Simulation summary

| Compound | System | Method | Remark | Result |
|---|---|---|---|---|
| aqueous Nb-O scission with H3PO4 as the etching species (NbO(OH)2-ONbO(OH)2 cluster for Nb2O5) | 3 further explicit waters, etchant at 1 mol/L, a path on which the metal first binds the new group | ωB97M-V/C-PCM//B3LYP-D4 | this method missed its lab check; rough, as its top isn't a saddle; the metal has fewer neighbors than in many solids, so may react far more easily than its film; the metal may hold too few waters; ωB97M-V's barriers on metals are below measured ones; forms with a further bridge, which can be much lower, were left out | effective activation Gibbs energy at 25 °C (maximum rise above the lowest preceding minimum, reactants included) 55.9 kJ/mol; base-10 logarithm of the per-bond Eyring rate in s⁻¹ at 25 °C and an etchant concentration of 1 mol L⁻¹ 3.0 |
| the aqueous cleavage of the Si-Sn bond of SiH2(OH)-SnH3 (a cluster model of SiGeSn) by HF2⁻ | 3 further explicit waters, etchant at 1 mol/L, direct path with no adduct | LC-ωPBE-D3(BJ)/SMD//B3LYP-D4 | this method missed its lab check | effective activation Gibbs energy at 25 °C (maximum rise above the lowest preceding minimum, reactants included) 61.3 kJ/mol; base-10 logarithm of the per-bond Eyring rate in s⁻¹ at 25 °C and an etchant concentration of 1 mol L⁻¹ 2.0 |
| aqueous cleavage of the Si-O bond of Si(CH3)3-OSi(OH)3 (a cluster model of a silylated oxide or low-k film) by H2SO4 | 3 further explicit waters, etchant at 1 mol/L, its parts already together, direct path with no adduct | LC-ωPBE-D3(BJ)/SMD//B3LYP-D4 | this method missed its lab check | effective activation Gibbs energy at 25 °C (maximum rise above the lowest preceding minimum, reactants included) 101.6 kJ/mol; log10 of the reaction rate per bond in 1/s from the Eyring equation at 25 °C with the preassociated etchant complex at 1 M -5.0 |
| Y–O bond cleavage in Y(OH)2(H2O)-OY(OH)2(H2O) (a cluster model of Y2O3) by H2O2 in aqueous solution with the reagent's O–O bond left intact | 3 further explicit waters, etchant at 1 mol/L, an alternative to the lowest path found, a path on which the metal first binds the new group | r²SCAN-D4/SMD//B3LYP-D4 | this method missed its lab check; the metal has fewer neighbors than in many solids, so may react far more easily than its film; the metal may hold too few waters; ωB97M-V's barriers on metals are below measured ones; forms with a further bridge, which can be much lower, were left out | effective activation Gibbs energy at 25 °C (maximum rise above the lowest preceding minimum, reactants included) 47.0 kJ/mol |
| aqueous cleavage of the Si-O bond of Si(OSi(OH)3)2F-OSi(OH)3 (a cluster model of SiO2) by acid hydrolysis with H3O⁺ | 3 further explicit waters, etchant at 1 mol/L, associative path | LC-ωPBE-D3(BJ)/SMD//B3LYP-D4 | this method missed its lab check; probably too high, as the hydronium must stay beside the bond | effective activation Gibbs energy at 25 °C (maximum rise above the lowest preceding minimum, reactants included) 92.1 kJ/mol; base-10 logarithm of the per-bond Eyring rate in s⁻¹ at 25 °C and an etchant concentration of 1 mol L⁻¹ -3.3 |
| aqueous cleavage of the Ge-S bond of Ge(OH)3-SGeH3 (a cluster model of sulfur-passivated germanium) by HCl | 3 further explicit waters, etchant at 1 mol/L, its parts already together, associative path | ωB97M-V/SMD//B3LYP-D4 | this method missed its lab check | effective activation Gibbs energy at 25 °C (maximum rise above the lowest preceding minimum, reactants included) 74.5 kJ/mol; log10 of the reaction rate per bond in 1/s from the Eyring equation at 25 °C with the preassociated etchant complex at 1 M -0.3 |
| aqueous-phase Si–N bond cleavage by H2O in the silicon nitride model cluster Si(NH2)2F-NHSiH3 | 4 further explicit waters, in pure water, an alternative to the lowest path found, associative path | PBE0-D3(BJ)/SMD//B3LYP-D4 | this method missed its lab check; ωB97M-V's Si-N barriers are far below those from measured etch rates | effective activation Gibbs energy at 25 °C (maximum rise above the lowest preceding minimum, reactants included) 51.1 kJ/mol |
| H3O⁺-mediated In–P bond hydrolysis in In(OH)2(H2O)–PH2 (InP cluster model) in aqueous solution | 3 further explicit waters, etchant at 1 mol/L, hydrolysis | DLPNO-CCSD(T)/CBS//B3LYP-D4 plus ωB97M-V/SMD solvation | this method missed its lab check; the metal has fewer neighbors than in many solids, so may react far more easily than its film; the metal may hold too few waters; ωB97M-V's barriers on metals are below measured ones | effective activation Gibbs energy at 25 °C (maximum rise above the lowest preceding minimum, reactants included) 98.4 kJ/mol; base-10 logarithm of the per-bond Eyring rate in s⁻¹ at 25 °C and an etchant concentration of 1 mol L⁻¹ -4.4 |
| H3O⁺-mediated In–N bond hydrolysis in InCl2(H2O)–NH2 (InN cluster model) in aqueous solution | 3 further explicit waters, etchant at 1 mol/L, hydrolysis | r²SCAN-D4/SMD//B3LYP-D4 | this method missed its lab check; the metal has fewer neighbors than in many solids, so may react far more easily than its film; the metal may hold too few waters; ωB97M-V's barriers on metals are below measured ones | effective activation Gibbs energy at 25 °C (maximum rise above the lowest preceding minimum, reactants included) 60.0 kJ/mol; base-10 logarithm of the per-bond Eyring rate in s⁻¹ at 25 °C and an etchant concentration of 1 mol L⁻¹ 2.3 |
| the aqueous cleavage of the Sn-N bond of Sn(OH)3-NHSn(OH)3 (a cluster model of the oxidised surface of a nitride of Sn) by H3PO4 | 3 further explicit waters, etchant at 1 mol/L, a path on which the metal first binds the new group | PBE0-D3(BJ)/SMD//B3LYP-D4 | this method missed its lab check; rough, as its top isn't a saddle; the metal has fewer neighbors than in many solids, so may react far more easily than its film; the metal may hold too few waters; ωB97M-V's barriers on metals are below measured ones; forms with a further bridge, which can be much lower, were left out | effective activation Gibbs energy at 25 °C (maximum rise above the lowest preceding minimum, reactants included) 61.3 kJ/mol; base-10 logarithm of the per-bond Eyring rate in s⁻¹ at 25 °C and an etchant concentration of 1 mol L⁻¹ 2.1 |
| H3O⁺-assisted cleavage of the Si–N bond of Si(NHSiH3)F2-NHSiH3 (a Si3N4 model cluster) by HF in water | 3 further explicit waters, etchant at 1 mol/L, its parts already together, an alternative to the lowest path found, associative path | ωB97M-V/SMD//B3LYP-D4 | this method missed its lab check; ωB97M-V's Si-N barriers are far below those from measured etch rates | effective activation Gibbs energy at 25 °C (maximum rise above the lowest preceding minimum, reactants included) 53.2 kJ/mol |
| aqueous cleavage of the Si-Si bond of SiF-Si under the dimer of a nine-atom cage cut from Si(100) and capped with H (a cluster model of silicon) by HF | 3 further explicit waters, etchant at 1 mol/L, an alternative to the lowest path found, associative path | ωB97M-V/SMD//B3LYP-D4 | this method missed its lab check; the vibrations don't confirm a saddle | effective activation Gibbs energy at 25 °C (maximum rise above the lowest preceding minimum, reactants included) 85.7 kJ/mol |
| aqueous cleavage of the Si-Si bond of SiH(OSiH3)(SiH3)-SiH3 (a cluster model of silicon's native oxide) by water | 3 further explicit waters, in pure water, an alternative to the lowest path found, associative path | ωB97M-V/C-PCM//B3LYP-D4 | this method missed its lab check | effective activation Gibbs energy at 25 °C (maximum rise above the lowest preceding minimum, reactants included) 118.4 kJ/mol |
| the aqueous cleavage of the Ga-P bond of Ga(OH)2(H2O)-PH2 (a cluster model of GaP) by OH⁻ | 1 further explicit water, etchant at 1 mol/L, hydrolysis | LC-ωPBE-D3(BJ)/SMD//B3LYP-D4 | this method missed its lab check; the metal has fewer neighbors than in many solids, so may react far more easily than its film; the metal may hold too few waters; with so few waters the separated reactants lie too high, so the etchant seems too reactive; ωB97M-V's barriers on metals are below measured ones | effective activation Gibbs energy at 25 °C (maximum rise above the lowest preceding minimum, reactants included) 107.4 kJ/mol; base-10 logarithm of the per-bond Eyring rate in s⁻¹ at 25 °C and an etchant concentration of 1 mol L⁻¹ -6.0 |
| reaction in water of the HF2⁻ anion with the silicon nitride model compound Si(NH2)(OH)2-NH2 to break the Si–N bond | 3 further explicit waters, etchant at 1 mol/L, an alternative to the lowest path found, associative path | r²SCAN-D4/SMD//B3LYP-D4 | this method missed its lab check; ωB97M-V's Si-N barriers are far below those from measured etch rates | effective activation Gibbs energy at 25 °C (maximum rise above the lowest preceding minimum, reactants included) 43.3 kJ/mol |
| oxidation by aqueous H2O2 of the Ge–H bond in SiGe modeled as a Ge(SiH3)2F–H cluster | 3 further explicit waters, etchant at 1 mol/L, an alternative to the lowest path found, one-step oxidation | PBE0-D3(BJ)/SMD//B3LYP-D4 | this method missed its lab check; ωB97M-V's barriers for Ge and SiGe are far above those from measured etch rates | effective activation Gibbs energy at 25 °C (maximum rise above the lowest preceding minimum, reactants included) 129.8 kJ/mol |
| aqueous hydrolysis of the Si-N bond of Si(NH2)3-N(SiH3)2 (Si3N4 cluster model) assisted by ethylenediamine (EDA) | 3 further explicit waters, etchant at 1 mol/L, associative path | PBE0-D3(BJ)/SMD//B3LYP-D4 | this method missed its lab check; probably overstates the barrier, as another protonated group would leave first; ωB97M-V's Si-N barriers are far below those from measured etch rates | Gibbs free energy barrier at 25 °C (largest rise from the reactants or any preceding minimum, including off-path minima) 79.9 kJ/mol; base-10 logarithm of the per-bond Eyring rate in s⁻¹ at 25 °C and an etchant concentration of 1 mol L⁻¹ -1.2 |
| H2PO4⁻-mediated hydrolysis of the Si–O linkage in the SiO2 model compound Si(OH)2F-OSi(OH)3 under aqueous conditions | 3 further explicit waters, etchant at 1 mol/L, associative path | PBE0-D3(BJ)/SMD//B3LYP-D4 | this method missed its lab check | effective activation Gibbs energy at 25 °C (maximum rise above the lowest preceding minimum, reactants included) 65.0 kJ/mol; base-10 logarithm of the per-bond Eyring rate in s⁻¹ at 25 °C and an etchant concentration of 1 mol L⁻¹ 1.4 |
| aqueous Ge(SiH3)(OH)2-SiH3 + F⁻ reaction (Ge–Si cleavage, SiGe cluster model) | 4 further explicit waters, etchant at 1 mol/L, associative path | ωB97M-V/SMD//B3LYP-D4 | this method missed its lab check; ωB97M-V's barriers for Ge and SiGe are far above those from measured etch rates | effective activation Gibbs energy at 25 °C (maximum rise above the lowest preceding minimum, reactants included) 132.7 kJ/mol; base-10 logarithm of the per-bond Eyring rate in s⁻¹ at 25 °C and an etchant concentration of 1 mol L⁻¹ -10.5; dilute-limit log k at 25 °C (k = second-order Eyring rate constant per bond in M⁻¹ s⁻¹) -10.5 |
| Si-Si scission by F⁻(aq) (Si model cluster: Si(SiH3)F2-SiH3) | 3 further explicit waters, etchant at 1 mol/L, an alternative to the lowest path found, associative path | ωB97M-V/C-PCM//B3LYP-D4 | this method missed its lab check; rough, as a constrained structure stands in for a saddle | effective activation Gibbs energy at 25 °C (maximum rise above the lowest preceding minimum, reactants included) 54.6 kJ/mol |
| oxidative attack of peracetic acid on the Ge–Sn bond of GeH2(OH)–SnH3 (a cluster mimicking GeSn) in aqueous medium | 3 further explicit waters, etchant at 1 mol/L, one-step oxidation | LC-ωPBE-D3(BJ)/SMD//B3LYP-D4 | this method missed its lab check; B3LYP-D4 and ωB97M-V disagree, so the saddle may be misplaced | effective activation Gibbs energy at 25 °C (maximum rise above the lowest preceding minimum, reactants included) 146.9 kJ/mol; base-10 logarithm of the per-bond Eyring rate in s⁻¹ at 25 °C and an etchant concentration of 1 mol L⁻¹ -12.9 |
| neutral hydrolysis of the B–O bond of the borosilicate glass model cluster B(OH)2–OSi(OH)3 in water | 3 further explicit waters, in pure water, associative path | LC-ωPBE-D3(BJ)/SMD//B3LYP-D4 | this method missed its lab check | effective activation Gibbs energy at 25 °C (maximum rise above the lowest preceding minimum, reactants included) 50.3 kJ/mol; log10 of the Eyring rate constant per bond (s⁻¹) in pure water at 25 °C 4.0 |
| Si–Si scission by aqueous HF/CH3COOH in Si(SiH3)2(OH)-SiH3 (Si cluster model) | 3 further explicit waters, etchant at 1 mol/L, its parts already together, associative path | ωB97M-V/SMD//B3LYP-D4 | this method missed its lab check | effective activation Gibbs energy at 25 °C (maximum rise above the lowest preceding minimum, reactants included) 86.7 kJ/mol; log10 of the reaction rate per bond in 1/s from the Eyring equation at 25 °C with the preassociated etchant complex at 1 M -2.4 |
| aqueous-phase reaction of H2O with Si(OH)3-SiH2OH (Si cluster model) that breaks the Si-Si bond | 3 further explicit waters, in pure water, an alternative to the lowest path found, associative path | LC-ωPBE-D3(BJ)/SMD//B3LYP-D4 | this method missed its lab check | effective activation Gibbs energy at 25 °C (maximum rise above the lowest preceding minimum, reactants included) 121.0 kJ/mol |